Simulation summary

We ran PBEsol+DMFT on CdI2-type vanadium(IV) telluride (under uniaxial strain of +1% in the [0001] direction) and found that its largest lasting moment of a d shell in the paramagnet is 0.938 μB, its largest instantaneous moment of a d shell is 2.122 μB and its mass enhancement of the quasiparticles is 1.896.

We ran DFT (LDA) on Cr3GaHfSe8 [R3m, No. 160] (120-degree spin ordering) and found that its largest spin moment on one atom is 2.531 μB and its energy relative to the parallel start is 22.45 meV per Cr atom.

We ran WC on MnB2 [P6/mmm] and found that its net magnetic moment is 0.00 μB per atom. In the lab, it shows a saturation moment per atom of 0.19 μB (per Mn atom, corrected for Mn3B4 impurity).

We ran DFT-r2SCAN on AgTlS2 [Amm2, No. 38] and found that its volume is 25.8 Å³ per atom.

We ran DFT-r2SCAN on A15 V3Co (under uniaxial strain of +3% in the [110] direction) and found that its calculated band gap is 0.00 eV.

We ran DFT-r2SCAN on SrCuSe2 [Cmcm, No. 63] (+2.4% (001) biaxial strain, out-of-plane dimension fixed) and found that its density of states within about 0.2 eV of the Fermi level is 0.140 states/eV per atom, its energy relative to the unstrained cell is 8.717 meV/atom and its mean in-plane stress, positive in tension is 2.162 GPa.

We ran DFT-PBEsol on NbTa2W8 [C2/m] and found that its volume is 16.1 Å³ per atom.

We ran DFT-r2SCAN on Hf8Cr [I4/mmm, No. 139] (using the Nb8Cr cell parameters) and found that its density of states within about 0.2 eV of the Fermi level is 1.283 states/eV per atom.